First-principles data

Q: What does DFT-LDA give for the (111) surface of AuCu3-type YIn3 (Pm-3m) (5.3 Å film) (remark: doubtful: it includes the strain energy of another functional's geometry)?
A: The specific surface energy is 0.9 J m⁻².

Q: What does DFT (PBE) give for the (0001) facet of SnO2 (P3221, No. 154) (8.5 Å film)?
A: The specific surface energy is 0.4 J m⁻².